DFT results

LaYSc₂Zn₂In₂ [P4̄m2, #115] / r²SCAN+SOC / V/N: 24.0 Å³ per atom
Ni₃CuO [Pm3̄m, #221], neutral Ni_Cu center, simulation box of 40 atoms / PBEsol / density of electronic states g(E) within roughly 0.4 eV on either side of the Fermi level: 1.186 states/eV per atom / spin polarization near the Fermi level: -13.52 % / max. atomic spin moment m_s: 0.640 μ_B
SrLaCuTe₃ [P2₁/m, #11], (010)-oriented surface, 4.4 Å thick / r²SCAN+D3(BJ)-ATM / calculated E_g: 2.11 eV
La₄PdPtN₄ [Cmmm, #65] / HSE06 (remark: doubtful: it includes the strain energy of another functional's geometry) / formation energy from the elements: -1.37 eV per atom
AuPO4 [I-4] / HSE06 / B_0: 63 GPa
RhAl3S6 [R-3], (11-20) surface, 12.0 Å film / HISS / calculated lowest direct bandgap: 2.117 eV
Li₃MnPt₄Sn₄ [P4̄3m, #215] / PBEsol (remark: not the ground state) / V/N: 19.3 Å³ per atom
NiAu4 [I4/m] / TASK / density of electronic states g(E) within roughly 0.2 eV on either side of the Fermi level: 0.436 states/eV per atom
Ga₇P₆As [R3m, #160], neutral Ga_P center (site 1 of 6), simulation box of 42 atoms / LDA / calculated energy of the lowest unoccupied state relative to the highest occupied state: 0.000 eV
YRuGa₃ [Pm3̄m, #221], Zn_Ga center (10-fold site), 1 out of 18 / PBEsol / substitution energy: 0.53 eV
Hf2Pd2Cu2InGa [P-4m2], neutral In-on-Ga antisite, 32-atom cell, from the pure elements / PET-OMat-S (machine-learned potential) / defect formation enthalpy ΔH_f: 0.27 eV
Y₂ScGaN [P4/mmm, #123], neutral Ga_N center, 30-atom cell, μ_i = μ_i(pure element) / HSE06 (remark: doubtful: it includes the strain energy of another functional's geometry) / defect formation enthalpy ΔH_f: 6.90 eV
V₆CrGe [Pm3̄, #200], neutral vanadium on the Cr site, 32-atom cell, μ_i = μ_i(pure element) / HSE06 (remark: doubtful: it includes the strain energy of another functional's geometry) / defect formation enthalpy ΔH_f: -1.14 eV
YFe₄As₂ [P4₂/mnm, #136], (100)-oriented surface, 10.7 Å thick / PBEsol / density of electronic states g(E) within roughly 0.2 eV on either side of the Fermi level: 0.956 states/eV per atom / spin polarization near the Fermi level: 8.76 % / max. atomic spin moment m_s: 2.242 μ_B
Mg3Cd3Se4Te2 [P3m1], Bi substituting for Te (next to 4 Cd), 1 in 8 / r²SCAN / substitution energy: 1.91 eV
Ca2RuH6 [Fm-3m], (111) surface, 4.1 Å film / PBEsol / IP: 3.89 eV
La₂Pd₄AgSi₃ [P4̄m2, #115] / BEEF-vdW / density of electronic states g(E) within roughly 0.4 eV on either side of the Fermi level: 0.597 states/eV per atom
Ta2WSe4Te2 [P3m1], I substituting for Se (site 2 of 4), 1 in 16 / rVV10 (remark: doubtful: the cells may differ in a second way, such as a distortion that only some of them made, so their differences needn't come from the stated change) / density of electronic states g(E) within roughly 0.4 eV on either side of the Fermi level: 0.487 states/eV per atom
PbCdI₄ [C2/m, #12], Al_Cd center, 1 out of 6 / HSE06+D3(BJ) (remark: doubtful: a missing or small moment may come from starting with too little spin, or none) / substitution energy: 1.29 eV
AgSnSb [P3m1, #156] / optB88-vdW / density of electronic states g(E) within roughly 0.4 eV on either side of the Fermi level: 0.486 states/eV per atom
CaCu₂In [Pmma, #51], (001)-oriented surface, 21.5 Å thick / MGGAC / electron work function: 3.58 eV
MgH2OCl2 [Pnma], (100) surface, 13.2 Å film / N12-SX / calculated lowest direct bandgap: 6.436 eV
YAlGe [I4/mmm, #139] / PBEsol / density of electronic states g(E) within roughly 0.4 eV on either side of the Fermi level: 0.419 states/eV per atom
NiO2 [R-3m] / r²SCAN+D3(BJ) / effective mass of electrons: 0.89 mₑ